Q: What does r2SCAN+U+rVV10 give for MnSn₂F₆ (space group C2/c)?
A: The electron mass (along [10−1]) is 0.71 m_e, the electron mass (at 28° from the normal to the ab plane) is 1.1 m_e and the electron mass (along b) is 1.5 m_e.

Q: What does r2SCAN+rVV10 give for Li₂CaUTe₄ (space group P2/m)?
A: The nearest neighbours (Li–Te) is 2.99 Å, the nearest neighbours (U–Te) is 3.03 Å and the nearest neighbours (Ca–Te) is 3.13 Å.

Task: estimate the r2SCAN+rVV10 shifted to the HSE06 gap result for Rb3AgI2 (space group I4/mmm).
Answer: refractive index at long wavelengths 1.92, electronic permittivity 3.70, refractive index at 589 nm 2.31, birefringence at long wavelengths 0.060, birefringence at 589 nm 0.391 and onset of direct absorption at 1 per μm 2.25 eV

Task: estimate the r2SCAN+U shifted to the HSE06 gap result for FrFeVF₆ (space group Imma).
Answer: refractive index at 589 nm (along a) 1.59, refractive index at 589 nm (along b) 1.56 and refractive index at 589 nm (along c) 1.60

Q: What does DFT-r2SCAN give for the 193Ir Mössbauer spectrum of FeSnIrO₆ (space group P3̄1c)?
A: The isomer shift against Ir metal (Ir) is -0.09 mm/s.

Q: What does DFT-r2SCAN give for Sc₈CoPt₂ (space group C2/m)?
A: The magnetisation is 0.005 T and the spin polarisation at Fermi level is -26 %.

Task: estimate the r2SCAN+rVV10 result for Sr₆Bi₂PN (space group P2₁/c).
Answer: electrons per atom (filled shells, N 2p) 4.9 and band centre from the valence band top (filled shells, N 2p) -1.26 eV

Q: What does DFT-r2SCAN give for Yb₃O₄Br (space group Cmcm)?
A: The hole mass (along a) is 2.8 m_e, the hole mass (along c) is 4.2 m_e and the hole mass (along b) is 9.1 m_e.

Task: estimate the DFT-r2SCAN result for MnPd₄Bi (space group C2/m).
Answer: electrons per atom (filled shells, Bi 6p) 3.2 and band centre from the Fermi level (filled shells, Bi 6p) -4.41 eV

Task: estimate the DFT-HSE06 result for CsTlHgBr6 (space group P312).
Answer: theoretical band gap 2.5 eV

Task: estimate the DFT-r2SCAN result for SrLa₅In₄ (space group P4/mmm).
Answer: states at the Fermi level 0.48 per eV per atom

Q: What does r2SCAN+U+rVV10 give for C₄H₆Mn₂O₆ (space group P2₁/c)?
A: The formation energy is -1.1 eV/atom.

Task: estimate the DFT-r2SCAN result for Cr₃Fe (space group Cmmm).
Answer: reflectance (450 nm) 50 %, reflectance (550 nm) 51 %, reflectance (633 nm) 51 % and reflectance (650 nm) 51 %

Q: What does DFT-r2SCAN give for La₆CoAg₂N (space group P2₁/c)?
A: The field gradient Vzz (N) is 0.89 ×10²¹ V/m², the field gradient's asymmetry (N) is 0.37, the quadrupole coupling size (N) is 0.438 MHz and the highest NQR line (N) is 0.368 MHz.

Task: estimate the r2SCAN shifted to the HSE06 gap result for Li3Ce2AgS6 (space group C2/m).
Answer: refractive index at long wavelengths 2.86, electronic permittivity 8.20, refractive index at 589 nm 2.33, birefringence at long wavelengths 0.408, birefringence at 589 nm 0.751 and onset of direct absorption at 1 per μm 1.26 eV

Task: estimate the DFT-r2SCAN result for Cs3KCd2Pb2 (space group Pm).
Answer: electron mass (along b) 0.47 m_e, electron mass (at 11° from [10−1]) 0.73 m_e and electron mass (at 7° from [101]) 2.1 m_e

Q: What does DFT-r2SCAN give for YZn2Al (space group Cmcm)?
A: The absorption of a small sphere in water (400 to 700 nm) is 18 μm²/μm³ and the absorption of a small sphere in water (700 to 1350 nm) is 5.9 μm²/μm³.

Q: What does DFT-r2SCAN give for AcHfIrO₆ (space group P312)?
A: The mean Bader charge (Ac) is 2.41 e, the mean Bader charge (Hf) is 2.69 e, the mean Bader charge (Ir) is 2.05 e and the mean Bader charge (O) is -1.19 e.

Q: What does DFT-r2SCAN give for Cr₈Ru (space group I4/mmm)?
A: The elastic constant (C11) is 289 GPa, the elastic constant (C12) is 53.4 GPa, the elastic constant (C13) is 39.5 GPa, the elastic constant (C33) is 318 GPa, the elastic constant (C44) is 108 GPa and the elastic constant (C66) is 115 GPa.

Q: What does DFT-r2SCAN give for La₇Ru₂Sn₂ (space group Imm2)?
A: The electrons per atom (filled shells, La 5d) is 2.1, the band centre from the Fermi level (filled shells, La 5d) is -1.71 eV, the electrons per atom (filled shells, La 4f) is 0.2, the band centre from the Fermi level (filled shells, La 4f) is -1.48 eV, the electrons per atom (filled shells, Ru 4d) is 7.4 and the band centre from the Fermi level (filled shells, Ru 4d) is -1.97 eV.

Task: estimate the DFT-r2SCAN result for Ca₂Ni₃Ge (space group R3̄m).
Answer: mean Bader basin volume (Ca) 12.7 Å³, mean Bader basin volume (Ni) 16.8 Å³ and mean Bader basin volume (Ge) 19.7 Å³

Task: estimate the DFT-r2SCAN result for Ra2AmSbO6 (space group R-3m).
Answer: site moments (Am) 5.37 μB

Q: What does r2SCAN+rVV10 shifted to the HSE06 gap give for Ba2AgO2Cl (space group R-3m)?
A: The refractive index at long wavelengths is 1.87, the electronic permittivity is 3.51, the refractive index at 589 nm is 1.93, the birefringence at long wavelengths is 0.036, the birefringence at 589 nm is 0.047 and the Abbe number is 22.

Q: What does DFT-r2SCAN give for CsSrIrH₆ (space group P312)?
A: The energy above hull is 94 meV/atom, the cohesive energy is 3.12 eV/atom, the density is 4.20 g/cm³ and the formation energy with spin-orbit coupling is -0.496 eV/atom.